Formula & System & Theory & Remark & Energy relative to the polar Pca21 film [meV per formula unit] \\
\hline
Be-doped m-ZrO2 (P21/c), 3.12 cat% Be, with 1.56% compensating O vacancies & lattice-matched to the polar phase's (001) plane under -2% biaxial strain, own minimum-energy orientation, cation disorder from a single Zr31BeO63 SQS & HSE06 on r²SCAN+rVV10 geometries & not checked against measurements & -63.7 \\
antipolar orthorhombic Pbca Hf0.5Zr0.5O2 with an uncompensated oxygen-vacancy concentration of 3.12% of O sites & lattice-matched to the polar phase's (111) plane under 0% biaxial strain, own minimum-energy orientation, cation disorder from a single Hf16Zr16O62 SQS & LDA & not checked against measurements & -17.8 \\
polar o-ZrO2 with 6.25% of the cations replaced by Ca and 3.12% of the O sites left vacant as compensation & lattice-matched to the polar phase's (001) plane under 0% biaxial strain, own minimum-energy orientation, cation disorder from a single Zr30Ca2O62 SQS & HSE06 on r²SCAN+rVV10 geometries & not checked against measurements; the polar phase is strongly distorted; the best-oriented polar phase is strongly distorted & 0.0 \\
Al-doped m-HfO2 (P21/c), 12.5 cat% Al, with 3.12% compensating O vacancies & lattice-matched to the polar phase's (001) plane under 0% biaxial strain, own minimum-energy orientation, cation disorder from a single Hf28Al4O62 SQS & LDA & not checked against measurements; a more distorted form of the stress-free polar phase is lower & -59.8 \\